| Crystal | Symmetry | System | Functional | Remark | ΔE<sub>sub</sub> [eV] |
|---|---|---|---|---|---|
| LiFeP | No. 129 | Mo<sub>Fe</sub>, 1 out of 8 | MACE-MPA-0 (machine-learned potential) | - | 0.9 |
| SnSSe | No. 156 | As<sub>S</sub> (site 2 of 2), 1 out of 8 | PBE+D3(BJ) | - | 1.7 |
| Zr<sub>3</sub>N<sub>2</sub> | No. 167 | C<sub>N</sub>, 1 out of 12 | MACE-MPA-0 (machine-learned potential) | - | 1.8 |
| Ge2CO2 | I-4m2 | N substituting for O, under -0.5% of biaxial strain in the (001) plane (on the ordered crystal's own axes), 1 in 10 | SevenNet-l3i5+D3(BJ) (machine-learned potential) | - | 3.4 |
| TaNbCr<sub>4</sub> | No. 216 | Zr<sub>Ta</sub>, 1 out of 4 | r2SCAN meta-GGA | doubtful: it includes the strain energy of another functional's geometry | 0.3 |
| stannite copper cadmium tin selenide | No. 121 | In<sub>Sn</sub>, 1 out of 4 | DFT (PBEsol) | - | -0.3 |
| Na<sub>2</sub>Li<sub>2</sub>Ba<sub>3</sub>SrH<sub>12</sub> | No. 115 | Pb<sub>Li</sub>, 1 out of 4 | r2SCAN meta-GGA | doubtful: it includes the strain energy of another functional's geometry | 4.6 |
| W<sub>2</sub>MoNbS<sub>8</sub> | No. 187 | Sb<sub>W</sub>, 1 out of 6 | PBE+D3(BJ) | - | 4.9 |
| Sc<sub>3</sub>YAl<sub>2</sub>N<sub>6</sub> | No. 5 | Cd<sub>Al</sub> (6-fold site), 1 out of 6 | DFT (PBE) | - | 4.1 |
| TaMoS<sub>4</sub> | No. 187 | P<sub>S</sub> (next to 3 Mo), 1 out of 36 | DFT-LDA | doubtful: it includes the strain energy of another functional's geometry | 1.9 |
| Zr2TiSnN4Cl4 | Fmm2 | Ta substituting for Zr, 1 in 6 | PET-OMat-S (machine-learned potential) | doubtful: it includes the strain energy of another functional's geometry | 1.2 |
| Ta<sub>5</sub>NbC<sub>6</sub> | No. 10 | Hf<sub>Ta</sub> (site 3 of 3), 1 out of 10 | DFT (PBE) | - | -0.9 |
| alpha-iron | - | Ag<sub>Fe</sub>, 1 out of 32 | MACE-MPA-0 (machine-learned potential) | - | 1.7 |
| HfTi<sub>4</sub>N<sub>5</sub> | No. 166 | W<sub>Hf</sub>, 1 out of 4 | r2SCAN meta-GGA | doubtful | 3.4 |
| Ge<sub>7</sub>Sn | No. 156 | As<sub>Ge</sub> (site 6 of 7), 1 out of 28 | r2SCAN meta-GGA | doubtful: it includes the strain energy of another functional's geometry | 0.4 |
| AuCuSn2 | R3 | Ga substituting for Au (site 1 of 3), 1 in 6 | DFT (PBEsol) | - | 0.5 |